First-principles data

Within DFT-PBEsol, sulfur interstitial at an edge dislocation with Burgers vector b = 1/2⟨110⟩ in metallic silver (Fm-3m, #225) (b = 1/2⟨110⟩, ξ ∥ ⟨112⟩, (111) glide plane, defect repeated periodically every 9.9 Å along the line) is found to have a shortest interatomic distance to S in the bulk crystal of 2.37 angstrom and a net charge on the sulfur atom from Löwdin population analysis, in the bulk of -0.69 e. Within DFT-r2SCAN, S replacing Si at a full screw dislocation in elemental silicon (Fd-3m, #227) (Burgers vector 1/2⟨110⟩, line along ⟨110⟩, core structure: glide set, reconstructed with a double period, one defect per 15.4 Å of line) is found to have a distance between S and its closest neighboring atom at the core, charge 0 of 2.20 angstrom, a Löwdin Q(S), core site, charge state 0 of -0.26 e, a distance from the dislocation core center to the most stable site, q = 0 of 0.8 angstrom and an excess Voronoi volume of its most stable site in the clean dislocation core, for charge state 0 of 4.7 %.